With r2SCAN+rVV10, we obtain for a surface Ru atom (bonded to 2 H and 9 Ru, and to 2 C of the adsorbate; 0.2 Å above the adsorbate-free surface's top heavy atom) beside reacted C2H2 (turned into C2H3 (with H from the slab, on Ru)) on (0001) surface of ruthenium with every fcc hollow occupied by one hydrogen atom (areal coverage of 0.99 per square nanometer) (remark: other products may be lower) a d_Ru-H of 1.83 Å, a length of the shortest ruthenium–ruthenium bond of 2.66 Å, a max. Ru-Ru bond distance of 2.75 Å, a length of the shortest ruthenium–carbon bond to the adsorbate of 2.17 Å and a d_max(Ru–C) to the adsorbate of 2.30 Å. Calculations on a surface Ru atom (bonded to H, 6 Al and 4 Ru; level with the adsorbate-free surface's top heavy atom) beside intact adsorbed SiH3(NiPr2) on clean RuAl(110) surface (areal coverage of 1.00 per square nanometer) with r2SCAN+rVV10 (remark: at best metastable, as a reacted form is lower) yield a d_Ru-H of 2.03 Å, a length of the shortest ruthenium–aluminum bond of 2.57 Å, a maximum Ru–Al bond length of 2.60 Å, a length of the shortest ruthenium–ruthenium bond of 2.98 Å and a max. Ru-Ru bond distance of 3.02 Å.